Simulation summary

[r2SCAN+rVV10] clean Si(111)-2×2 with adatoms, band of the Si-Si stretch of SiH3 bonded to Si (mixed with the Si-Si stretch of SiH2 bonded to two Si; motion of the slab's own bonds; one mode per cell) at the reacting site after the step Si2H6(g) → Si2H5* + H* (at an adatom and the nearest rest atom (bare Si and bare Si)), cell area 1.5 nm² (remark: the product may have lower forms): harmonic frequency ω = 400 cm-1